DFT results

At the DFT (PBEsol) level, the band of the symmetric N-C stretch of CH3 bonded to N (the lower in wavenumber of 2 such; one mode per cell) at the reacting site after the step Hf-O-H* + SiH(NMe2)3 → Hf-O-SiH(NMe2)2* + HNMe2 (earlier: HfCl4 binds at O-H and loses Cl as HCl, then H2O replaces the grafted group's Cl with OH, releasing HCl (three times)) on α-cristobalite SiO2(101) with 4.9 single silanols per nm² (1.6 nm² cell) (remark: the product may have lower forms) shows an average interatomic distance in the bonds that stretch of 1.469 angstrom.